DFT results

Compound; Case; Functional; Remark; Mean per-molecule reaction energy (ΔE) [eV]; Reaction energy of re-inserting the least stable molecule into the layer [eV]
amorphous Al2O3 with 7.2 OH per nm²; full inhibitor layer of FC6H4NH2 (bound by FC6H4NH2 + OH* → C6H5NF* + H2O), 1.11 nm² cell, 3.6 molecules per nm²; optB88-vdW//r2SCAN+rVV10; "r2SCAN+rVV10 missed its lab check on layers' densities and losses; one patch of a glass that a learned potential made; the full layer is unfavourable at 200 °C and 100 Pa; the slab has a lower form"; 0.02; 0.19
bare (110) face of tungsten; full inhibitor layer of trichloro(propyl)silane (bound by Si(nPr)Cl3 → SiC3H7* + 3 Cl*), 1.48 nm² supercell, coverage of 1.3 molecules/nm²; optB88-vdW//r2SCAN+rVV10; r2SCAN+rVV10 missed its lab check on layers' densities and losses; -4.71; -4.79
amorphous HfO2 film surface with an areal OH density of 6.7/nm²; full inhibitor layer of acetic acid (bound by AcOH + OH* → C2H3O2* + H2O), 1.19 nm² supercell, coverage of 6.7 molecules/nm²; HSE06-D3(BJ)//r2SCAN+rVV10; "r2SCAN+rVV10 missed its lab check on layers' densities and losses; one patch of a glass that a learned potential made"; -0.32; 0.10
clean TiN(100); full inhibitor layer of butyl(dimethylamino)dimethylsilane (bound by SiMe2(nBu)(NMe2) → SiC8H20N* + ½ H2), 1.78 nm² supercell, coverage of 1.7 molecules/nm²; optB88-vdW//r2SCAN+rVV10; "r2SCAN+rVV10 missed its lab check on layers' densities and losses; this layer may not form"; -1.22; -1.12
bare (0001) face of ruthenium; full inhibitor layer of 1-hexyne (bound by BuCCH → C6H9* + ½ H2), 1.57 nm² supercell, coverage of 6.3 molecules/nm²; RPBE//r2SCAN+rVV10; r2SCAN+rVV10 missed its lab check on layers' densities and losses; -0.71; 1.02
Co native oxide surface model: wurtzite CoO(0001), 5.7 OH/nm², all bridging; full inhibitor layer of 3-hexyne (bound by hexyne + H* → C6H11*), 1.40 nm² supercell, coverage of 2.8 molecules/nm²; optB88-vdW//r2SCAN+rVV10; "r2SCAN+rVV10 missed its lab check on layers' densities and losses; this layer may not form; this method nearly closes the oxide's gap"; -2.01; -2.16
hydroxylated m-ZrO2(-111), bridging OH coverage 4.5 nm⁻²; full inhibitor layer of trimethoxy(propyl)silane (bound by Si(nPr)(OMe)3 + H* → SiC5H13O2* + CH4O), 1.33 nm² supercell, coverage of 2.3 molecules/nm²; ωB97M-V//r2SCAN+rVV10; "r2SCAN+rVV10 missed its lab check on layers' densities and losses; sensitive to the site"; -1.96; -2.12
amorphous SiO2 film surface with an areal OH density of 4.1/nm²; full inhibitor layer of hexafluoroacetylacetone (enol) (bound by Hhfac + OH* → C5HO2F6* + H2O), 1.45 nm² supercell, coverage of 2.8 molecules/nm²; rev-vdW-DF2//r2SCAN+rVV10; "r2SCAN+rVV10 missed its lab check on layers' densities and losses; one patch of a glass that a learned potential made; the full layer is unfavourable at 200 °C and 100 Pa; the slab has a lower form; this layer may not form"; 0.36; 0.60
bare Mo(110); full inhibitor layer of 1,2,4-triazole (bound by triazole → C2H3N3*), 1.54 nm² cell, 2.6 molecules per nm²; optB88-vdW//r2SCAN+rVV10; r2SCAN+rVV10 missed its lab check on layers' densities and losses; -4.56; -4.33
amorphous RuO2 film on Ru(0001) bearing 3.8 OH/nm² (model of the native oxide on Ru); full inhibitor layer of butanethiol (bound by BuSH + OH* → C4H9S* + H2O), 1.57 nm² supercell, coverage of 3.8 molecules/nm²; rev-vdW-DF2//r2SCAN+rVV10; "r2SCAN+rVV10 missed its lab check on layers' densities and losses; its electronic state is in doubt; one patch of a glass that a learned potential made; sensitive to the site"; -1.22; -0.89
bare (111) face of copper; full inhibitor layer of methanesulfonic acid (bound by MeSO3H → CH3SO3* + ½ H2), 1.48 nm² supercell, coverage of 5.4 molecules/nm²; optB88-vdW//r2SCAN+rVV10; r2SCAN+rVV10 missed its lab check on layers' densities and losses; -1.01; -0.90
amorphous Ta2O5 film surface with an areal OH density of 4.7/nm²; full inhibitor layer of acetic acid (bound by AcOH + OH* → C2H3O2* + H2O), 1.27 nm² supercell, coverage of 3.9 molecules/nm²; HSE06-D3(BJ)//r2SCAN+rVV10; "r2SCAN+rVV10 missed its lab check on layers' densities and losses; one patch of a glass that a learned potential made; the slab has a lower form"; -0.30; -0.16